{"compound": "trigonal BaSrV4N8", "space_group": "P-31m", "method": "r2SCAN", "magnetization M [Bohr magnetons per atom]": 0.0}
{"compound": "orthorhombic lithium indium oxide", "space_group": "Pmm2", "method": "r2SCAN", "magnetization M [Bohr magnetons per atom]": 0.0}
{"compound": "SbB3S6", "space_group": "P-1", "method": "r2SCAN+rVV10", "magnetization M [Bohr magnetons per atom]": 0.0}
{"compound": "BaY2Hf3Te3", "space_group": "I4/mmm", "method": "r2SCAN", "magnetization M [Bohr magnetons per atom]": 0.0}
{"compound": "cubic rubidium astatide", "space_group": "Pm-3m", "method": "r2SCAN+rVV10", "magnetization M [Bohr magnetons per atom]": 0.0}
{"compound": "orthorhombic Nb4Rh17Te4", "space_group": "C222", "method": "r2SCAN", "magnetization M [Bohr magnetons per atom]": 0.0}
{"compound": "Ca3CdO4", "space_group": "Cmmm", "method": "r2SCAN+rVV10", "magnetization M [Bohr magnetons per atom]": 0.0}
{"compound": "monoclinic BaGeSi5N8", "space_group": "Cc", "method": "HSE06", "magnetization M [Bohr magnetons per atom]": 0.0}